Computed values

r2SCAN shifted to the HSE06 gap predicts that Na2Ag2PuSe4 (space group C2/m) has a computed absorption onset energy minus bandgap of 0.17 eV, a photon energy at which the direct absorption coefficient reaches 10 μm⁻¹ of 1.07 eV, a direct-transition absorption coefficient α(589 nm) of 20 per μm and a limiting efficiency of a 0.5-micrometre-thick solar cell based on the direct absorption spectrum of 24.7 %.

r2SCAN+rVV10 shifted to the HSE06 gap gives Tl3La2ScS6 (space group C2/m) a computed absorption onset energy minus bandgap of 0.87 eV, a photon energy at which the direct absorption coefficient reaches 10 μm⁻¹ of 3.49 eV, a direct-transition absorption coefficient α(589 nm) of 0.00 per μm and a limiting efficiency of a 0.5-micrometre-thick solar cell based on the direct absorption spectrum of 4.9 %.